Calculated properties

crystal  space group  case  theory  remark  calculated smallest direct gap [eV]
In3Al2AsSb4  C2  -  HISS  -  1.328
In3BiSe6  P21/m, No. 11  -  r2SCAN meta-GGA  -  1.480
Al2C  P63/mmc, No. 194  -  HSE06 hybrid DFT  -  1.205
Cu2MgSe2  -  (11-20)-cut slab, about 8 Å thick (on the ordered crystal's own axes), with S for the outermost Se  HSE12  -  2.314
SnCdPb2Se4  R3m, No. 160  (11-20) surface plane, 10.5 Å film  HSE12  -  1.238
Cs2Te3  Cmc21, No. 36  (110) surface plane, 6.9 Å film  HSE06@PBE  -  1.865
Al6AsSb5  C2  (100) surface, 12.9 Å film  HSE06 hybrid DFT  -  1.281
WRh2O6  P42/mnm, No. 136  (001) surface plane, 13.5 Å film  r²SCAN+SOC  doubtful: the gap is so narrow that the bands may be crossed or inverted  0.128
AgBGeO4  I-4, No. 82  (100) surface plane, 9.7 Å film  r2SCAN meta-GGA  -  2.460
HgMgS2  -  (010)-cut slab, about 9 Å thick (on the ordered crystal's own axes), with Pb for the outermost Hg  HSE06 hybrid DFT  -  2.407
BPSe4  I-4, No. 82  (100) surface plane, 5.6 Å film  optB86b-vdW  -  1.535
HgAg2GeS3Se  Cm, No. 8  -  r2SCAN meta-GGA  -  0.427